| formula | space group | case | theory | remark | result |
|---|---|---|---|---|---|
| SnBiSbO6 | P312 | Nb on the Sn site (NbSn) | r2SCAN with HSE06 band edges | further charges may be stable | unpaired electrons (charge +1) 0.00; unpaired electrons (charge 0) 1; unpaired electrons (charge -1) 0.00 |
| ferroelectric orthorhombic ZrO2 | - | Ge on the Zr site (GeZr) | r2SCAN with HSE06 band edges | - | unpaired electrons (charge +2) 0.00; unpaired electrons (charge +1) 1; unpaired electrons (charge 0) 0.00; unpaired electrons (charge -2) 0.00 |
| wurtzite ZnTe | P6_3mc | Zn interstitial (Zn_i) | r2SCAN+rVV10 with HSE06 band edges | - | unpaired electrons (charge +2) 0.00; unpaired electrons (charge +1) 1; unpaired electrons (charge 0) 0.00 |
| Hf3O3N2 | Cmcm | Hf interstitial (Hf_i) | r2SCAN with HSE06 band edges | further charges may be stable | unpaired electrons (charge +4) 0.00; unpaired electrons (charge +3) 1; unpaired electrons (charge +2) 0.00; unpaired electrons (charge +1) 1; unpaired electrons (charge 0) 0.00 |
| OsSbSe | P2_1/c | Sb-site vacancy (VSb) | r2SCAN with HSE06 band edges | - | unpaired electrons (charge +1) 0.00; unpaired electrons (charge 0) 1; unpaired electrons (charge -1) 0.00; unpaired electrons (charge -2) 1; unpaired electrons (charge -3) 2 |
| TiIn2O5 | Pnma | Ti antisite on the In site (TiIn), Wyckoff position 4c at (0.17, 0.25, 0.74) | r2SCAN with HSE06 band edges | further charges may be stable | unpaired electrons (charge +1) 0.00; unpaired electrons (charge 0) 1 |
| GeO | Pca2_1 | Al on the Ge site (AlGe) | r2SCAN+rVV10 with HSE06 band edges | - | unpaired electrons (charge +1) 0.00; unpaired electrons (charge 0) 1; unpaired electrons (charge -1) 0.00 |
| SnSrSi3O9 | P-6c2 | Si-site vacancy (VSi) | r2SCAN with HSE06 band edges | - | unpaired electrons (charge +2) 0.00; unpaired electrons (charge +1) 1; unpaired electrons (charge 0) 0.00; unpaired electrons (charge -1) 1; unpaired electrons (charge -2) 0.00; unpaired electrons (charge -3) 1 |